DFT results

BeCd3Te4 (I-42m, #121)
functional: HSE06
cell volume per atom: 31.5 Å^3/atom

Ge4SSeTe2 (Pm, #6)
functional: LDA
cell volume per atom: 23.6 Å^3/atom

Bi2Te5 (Fdd2, #43)
functional: LDA
cell volume per atom: 35.7 Å^3/atom

AlIn2N4Sc (P2/m, #10)
functional: r2SCAN
cell volume per atom: 11.3 Å^3/atom